DFT results

Crystal & Symmetry & System & Method & Remark & Result \\
\hline
RuIr7 & Fm-3m, No. 225 & manganese at the iridium position (next to 12 Ir), 1 of 28 replaced & DFT (PBEsol) & doubtful & net spin magnetisation per cell 1.713 Bohr magnetons \\
ZnPb3Se4 & Pm-3m, No. 221 & - & HSE06 hybrid DFT & - & theoretical E_gap 0.00 eV \\
HfZrS2Se2 & P2/m, No. 10 & neutral interstitial hafnium, vs. pure elements, 24 atoms/cell & optB86b-vdW & doubtful: it includes the strain energy of another functional's geometry & defect formation energy -1.66 eV \\
WSTe & R3m, No. 160 & sheet, N = 4 layers & r2SCAN+D3(BJ) & doubtful & electron effective mass 0.65 mₑ \\
SnPO3F (tin(II) monofluorophosphate) & P2_1/c, No. 14 & - & HSE06 hybrid DFT & doubtful: it includes the strain energy of another functional's geometry & formation energy -2.14 eV/atom \\
Ba2CdPoO6 & Fm-3m & F substituting for O, 1 in 24 & DFT-LDA & - & theoretical maximum gap around the Fermi energy 1.298 eV; theoretical energy gap between occupied and unoccupied states 0.000 eV \\
CaSeO4 (calcium selenate) & I4_1/a, No. 88 & neutral selenium vacancy defect, vs. pure elements, 24 atoms/cell & SevenNet-0 (machine-learned potential) & - & defect formation energy 5.59 eV \\
W3Mo5N4 & Pmm2 & neutral W vacancy (site 1 of 3), 24-atom cell & DFT (PBEsol) & - & density of states N(E) averaged over approximately E_F ± 0.4 eV 0.538 states/eV per atom \\